DFT results

Crystal  Case  Functional  Remark  Reaction enthalpy at 298 K [eV]
reaction Ni(Me-amd)2(g) + 7 CH3CH(CH3)OH(g) → Ni(s) + 7 CH3C(CH3)O(g) + 2 N2(g) + 8 CH4(g)  Me-amd: N,N'-dimethylacetamidinate  ωB97M(2) with measured sublimation enthalpies  the same calculation in ωB97M-V missed its lab check  -2.97
the reaction Ir(hfac)(CO)2(g) + 3/4 AlH3(N(CH3)3)(g) → Ir(s) + 3/4 AlH2(hfac)(g) + 1/2 CF3CHO(g) + 3/4 N(CH3)3(g) + 1/8 C2H4(g) + 2 CO(g)  hfac: hexafluoroacetylacetonate  ωB97M-V with measured sublimation enthalpies  this method missed its lab check  -0.11
the reaction Ni(tmeda)Cl2(g) + 6 SiH3Cl(g) → NiSi2(s) + tmeda(g) + 4 SiH2Cl2(g) + 5 H2(g)  tmeda: tetramethylethylenediamine  ωB97M-V with measured sublimation enthalpies and rev-vdW-DF2's formation energy of the solid  this method missed its lab check  -2.03
reaction 2 Ni(iPr-amd)2(g) + 5 Al(CH3)3(g) → Ni2Al3(s) + 2 Al(iPr-amd)(CH3)2(g) + 2 CH3CHCH2(g) + 2 CH3CCH(g) + 2 CH3CN(g) + 2 CH2NH(g) + 4 C2H2(g) + 23/2 H2(g) + CH4(g)  iPr-amd: N,N'-diisopropylacetamidinate  ωB97M-V with measured sublimation enthalpies and rev-vdW-DF2's formation energy of the solid  this method missed its lab check  13.09